First-principles data

HSE06 run on monoclinic Zn2GeSi2O8 (space group C2/m) finished: calculated widest band gap in the vicinity of the Fermi level = 4.772 eV, calculated E_LUMO − E_HOMO = 4.772 eV